First-principles data

| formula | space group | case | method | remark | result |
|---|---|---|---|---|---|
| NbCo2B4 | Immm | - | PBEsol | - | volume 8.3 Å³/atom |
| ZrSnSe4 | - | sheet | LDA | doubtful | work function 6.17 eV |
| LuTaO4 | Cmc21 | - | r2SCAN | - | longest distance from Ta to its first shell of neighbours 2.147 Å |
| CuAl | Pm-3m | on the lattice of NiAl | EAM (force field) | - | bulk modulus 73 GPa |
| orthorhombic ordered Ge<sub>0.5</sub>Si<sub>0.5</sub>C | Pmm2 | - | LDA | - | volume 11.4 Å³/atom |
| orthorhombic AgCu | Pmma | - | HISS | - | density of states within about 0.2 eV of the Fermi level 0.249 states/eV per atom |
| rhombohedral Zn<sub>2</sub>Be<sub>2</sub>NaP<sub>3</sub> | R3m | R3m order with 50% unlike pairs | PET-OMat-S+D3(BJ) (machine-learned potential) | - | energy of formation -0.24 eV/atom |
| trigonal SnCaSeO<sub>6</sub> | P312 | - | r2SCAN | - | elastic Debye temperature 491.8 K |
| PtPdIn4 | P4/mmm | - | PET-OMat-S (machine-learned potential) | - | bulk modulus 75 GPa |
| tetragonal PdSr<sub>2</sub>H<sub>4</sub> | I4/mmm | - | PBEsol0 | - | calculated smallest direct gap 2.578 eV |
| B5AlN4P2 | R3 | +1% biaxial strain in the (0001) plane, other dimensions held | LDA | - | calculated band gap 2.29 eV |
| cubic Cu<sub>3</sub>AsS<sub>4</sub> | P-43m | +1% biaxial strain in the (111) plane | PBEsol | - | density of states within about 0.2 eV of the Fermi level 0.330 states/eV per atom; energy relative to the unstrained cell 1.475 meV/atom; mean in-plane stress, positive in tension 1.374 GPa |
| monoclinic Cu<sub>2</sub>AgAsSO<sub>3</sub> | Cm | - | PBEsol | - | volume 13.9 Å³/atom |
| B2 RuTi | - | - | WC | - | density of states within about 0.2 eV of the Fermi level 0.264 states/eV per atom; mean Fermi velocity 6.883 10⁵ m/s |
| trigonal Ga<sub>5</sub>AlN<sub>5</sub>As | P3m1 | at 12 GPa | HSE06 | - | calculated band gap 0.00 eV |
| orthorhombic Zr<sub>2</sub>LaSi | Cmcm | - | PBEsol | - | calculated band gap 0.00 eV |